Calculated properties

ordered Si2.5Ge0.5C2 in No. 44 | PET-OMat-S (machine-learned potential) | Hill-averaged shear modulus G_H: 128.6 GPa | Hill-averaged Young's modulus: 305.6 GPa | maximum phonon frequency at Γ (simulation cell): 807.7 cm-1 | ΔH_mix relative to Ge3C2 (Imm2) and Si3C2 (Imm2): -56.71 meV/atom | Voigt-Reuss-Hill Poisson ratio ν_VRH: 0.189 | empirical-model Hv: 19.41 GPa
VNi5 in No. 12, (110) slab, d_slab = 6.3 Å | DFT-PBEsol | WF: 4.91 eV
La2Ir in No. 164, (10-10) slab, d_slab = 7.3 Å | DFT (r2SCAN) | WF: 2.53 eV
SnBiSe in No. 156, V_Bi (q = 0) defect (next to 3 Bi and 3 Se), 24-atom host supercell, chemical potentials taken from the elemental phases | optB88-vdW (remark: doubtful: it includes the strain energy of another functional's geometry) | formation energy: 1.20 eV